At the a mean-field microkinetic model on r2SCAN+rVV10//rev-vdW-DF2 (worse than guessing on published processes) level, AB-type thermal ALD of Mo on Mo(110) (A = Mo(PhMe)2, B = (CH₃)₃CNH₂) (doses: 10 Pa for 2 s then 100 Pa for 10 s, with 5 s purges) (remark: this model missed its lab check; the model has no sink for the precursor's carbon, so any that stays limits growth; no growth of Mo, with solid MoC favoured; that may be false, as this functional puts deposition too far uphill) shows a net Mo GPC at 300 °C of 0.00 atoms/nm² and a net Mo GPC at 400 °C of 0.00 atoms/nm².